Computed values

r2SCAN meta-GGA gives tetragonal NNi₂RuZn (#123) a Ru quadrupolar coupling constant CQ (absolute value) of 7.75 MHz, a highest NQR transition frequency for Ru of 2.33 MHz, a principal component of the electric field gradient at the zinc site of 4.05 ×10²¹ V/m², an asymmetry parameter of the electric field gradient at Zn of 0.00, a Zn quadrupolar coupling constant CQ (absolute value) of 12.0 MHz and a highest NQR transition frequency for Zn of 3.59 MHz.

r2SCAN meta-GGA predicts that Y2FeNiSi4 (Amm2) has a net spin moment of 0.00 μB per atom.

r2SCAN meta-GGA gives trigonal Al₂Au₂CaSr (#164) an avg. Bader vol. (Sr) of 20.3 Å^3, an avg. Bader vol. (Ca) of 13.1 Å^3, an avg. Bader vol. (Au) of 38.6 Å^3 and an avg. Bader vol. (Al) of 16.1 Å^3.

r2SCAN meta-GGA gives Mg2AgIn2 (Amm2) an avg. Bader vol. (Mg) of 8.0 Å^3, an avg. Bader vol. (Ag) of 27.1 Å^3 and an avg. Bader vol. (In) of 32.7 Å^3.

r2SCAN meta-GGA gives MnCo3 (Fm-3m) an enthalpy of formation of -0.10 eV/atom.

r2SCAN meta-GGA predicts that orthorhombic GeSe₃Y₄ (#65) has a σ_abs/V for a small spherical nanoparticle in water at λ = 400–700 nm of 17 μm²/μm³ and a σ_abs/V for a small spherical nanoparticle in water at λ = 700–1350 nm of 20 μm²/μm³.

r2SCAN meta-GGA predicts that monoclinic As₄Hf₂Ni₂Pd₂Ti (#6) has an atomic volume of 16.3 A^3/atom.

r2SCAN+U gives LaZn3Ti4O12 (Im-3) an ε″ (interband, 0.5 eV) of 1.7, an ε″ (interband, 0.75 eV) of 7.5, an ε″ (interband, 1 eV) of 0.96, an ε″ (interband, 1.25 eV) of 0.20, an ε″ (interband, 1.5 eV) of 0.02 and an ε″ (interband, 2 eV) of 0.00.

r2SCAN meta-GGA gives orthorhombic Au₂PtZn₂ (#65) an ε″ (interband, 3 eV) of 11 and an ε″ (interband, 5 eV) of 6.0.

r2SCAN+rVV10 predicts that triclinic C₂₀H₂₀N₆NiO₁₀ (#2) has a Pugh ratio (K/G) of 3.45, a longitudinal wave velocity of 4.04 km s⁻¹, a transverse speed of sound of 1.85 km s⁻¹, a mean acoustic wave velocity of 2.08 km s⁻¹, a Debye characteristic temperature of 296 K and a lower limit of lattice thermal conductivity of 0.98 W/(m·K).

r2SCAN meta-GGA gives orthorhombic IrLaNi₄ (#65) an ε″ (interband, 0.5 eV) of 74, an ε″ (interband, 0.75 eV) of 57, an ε″ (interband, 1 eV) of 46, an ε″ (interband, 1.25 eV) of 38, an ε″ (interband, 1.5 eV) of 34 and an ε″ (interband, 2 eV) of 26.

r2SCAN meta-GGA predicts that SrCaAu10 (Pmmm) has an average imaginary part of the interband relative permittivity (800–2500 nm) of 15.

r2SCAN meta-GGA gives monoclinic Si₄Y₂Zr₃ (#14) a mean Bader charge on yttrium atoms of 1.58 e, a mean Bader charge on zirconium atoms of 1.24 e and a mean Bader charge on silicon atoms of -1.72 e.

r2SCAN+rVV10 predicts that monoclinic C₆H₁₂N₂O₈S₃Zn (#4) has a Pugh ratio (K/G) of 1.96, a longitudinal wave velocity of 4.26 km s⁻¹, a transverse speed of sound of 2.35 km s⁻¹, a mean acoustic wave velocity of 2.62 km s⁻¹, a Debye characteristic temperature of 365 K and a lower limit of lattice thermal conductivity of 1.1 W/(m·K).

r2SCAN meta-GGA predicts that Ba2Ag3Ge (Pmm2) has a 4p orbital population per Ge atom (occupied states) of 3.8 and a band center ε_4p − EF of occupied Ge states of -1.59 eV.

r2SCAN meta-GGA gives hexagonal BBa₃O₇P (#186) a mean Bader charge on barium atoms of 1.63 e, a mean Bader charge on boron atoms of 2.40 e, a mean Bader charge on phosphorus atoms of 3.84 e and a mean Bader charge on oxygen atoms of -1.59 e.